NbTaY₆O₁₄ in C2, No. 5 was studied in SCAN (remark: doubtful: it includes the strain energy of another functional's geometry), where its enthalpy of mixing ΔH_mix from the C2221 end members Y₃TaO₇ and Y₃NbO₇ equals 0.066 meV per atom.